DFT results

near-interface H_i at the GaN(0001)/Al2SiO5 interface, a-Al2SiO5 on N-face GaN(000-1), interface 2, 2.8 Å into the a-Al2SiO5, 1 O neighbours for q = +1, 1 Al for q = -1
functional: HSE06
remark: one site in one model; shallow levels aren't counted; its depth differs with its charge
stable charge across the gap of GaN: 1 e

near-interface H_i at the GaN(1-100)/Si3N4 interface, 4.6 Å deep in the amorphous Si3N4 measured from interface #2, number of bonds: 1 to N for charge +1 e, 1 to Si for charge -1 e
functional: HISS
remark: one site in one model; shallow levels aren't counted
stable charge across the gap of GaN: 1 e

near-interface H_i at the GaN(0001)/HfO2 interface, HfO2/GaN(000-1) (N face) interface 2, 5.1 Å into the GaN, 1 N bonded at q = +1, 3 Ga bonded at q = -1
functional: r2SCAN
remark: one site in one model; shallow levels aren't counted
stable charge across the gap of GaN: 1 e

S_N substitutional defect near the SiO2/GaN interface, polar-face model, 3.9 Å deep in GaN, interface 1, Ga-face (0001) GaN/SiO2
functional: HSE06
remark: one site in one model; shallow levels aren't counted
stable charge across the gap of GaN: 1 e

C on N's site with added H near the interface of Al2O3 on GaN(0001), 6.1 Å into the GaN from interface 2, the N face, (000-1), of GaN against Al2O3
functional: HSE06
remark: one site in one model; shallow levels aren't counted
stable charge across the gap of GaN: 0.00 e